Simulation summary

| crystal | case | method | remark | result |
|---|---|---|---|---|
| amorphous InGaZnO4 with a low mass density of 5.24 g cm⁻³ | O atom (neighbours Ga at 1.82 Å (which has 4 O), Zn at 1.99 Å (3 O), In at 2.11 Å (5 O); 3.1 Å from the defect) at an O vacancy with one H 2.5 Å away (charge 0; as H on metal; the missing O was bonded to 1 Ga and 2 Zn; the metals nearest to the vacant site are Ga at 1.7 Å, Zn at 1.8 Å, Zn at 2.2 Å, Ga at 3.5 Å and Zn at 3.6 Å) | HSE06 on r2SCAN geometries | not checked against measurements; a learned potential made the glass; this form is never the stable one in HSE06 | isotropic ¹⁷O hyperfine coupling -46.6 MHz; principal ¹⁷O hyperfine value (smallest in size) -37.7 MHz; principal ¹⁷O hyperfine value (middle in size) -37.8 MHz; principal ¹⁷O hyperfine value (largest in size) -64.4 MHz |
| adsorbate-free Co(0001) surface | ordered monolayer of the alcohol C18H38O (R-OH → RO* + ½ H2, R = octadecyl), 1-molecule cell, 3.81 molecules/nm² | optB88-vdW on rev-vdW-DF2 geometries | not checked against measurements; uncertain by about 0.2 μB | change in the ferromagnetic slab's spin moment on coating 0.0 μB per molecule |
| unsupported 6-cation-layer (001) slab cleaved from ferroelectric o-HfO2 (Pca21) | polarization along the c axis, 1×2 cell, 2 added OH⁻ ions on the positive face and 2 added H⁺ ions on the negative face, 1 Al_Hf with 1 H_i in the 52 Å² cell, dopants in the outer cation layer of the positive polar surface | r2SCAN+rVV10 | not checked against measurements | mean change on doping in the bond vectors of cation layer 1 (counted from the polarization's positive face) 0.15 Å; mean change on doping in the bond vectors of cation layer 2 (counted from the polarization's positive face) 0.05 Å; mean change on doping in the bond vectors of cation layer 3 (counted from the polarization's positive face) 0.02 Å; mean change on doping in the bond vectors of cation layer 4 (counted from the polarization's positive face) 0.01 Å; mean change on doping in the bond vectors of cation layer 5 (counted from the polarization's positive face) 0.00 Å; mean change on doping in the bond vectors of cation layer 6 (counted from the polarization's positive face) 0.00 Å |
| a-Si3N4 with 4.3 NH2 sites/nm² and 4.3 NH sites/nm² | band of the symmetric N-H stretch of weakly hydrogen-bonded NH2 bonded to Si (one mode per cell) at the reacting site before the step N-H* + SiMe3(NMe2) → N-SiMe3* + HNMe2, lateral cell size 1.2 nm² | r2SCAN+rVV10 | such values missed their lab check in r2SCAN+rVV10; one small patch, and a learned potential made the glass; rough for a hydrogen-bonded group | anharmonic wavenumber (Morse estimate) 3282 cm-1 |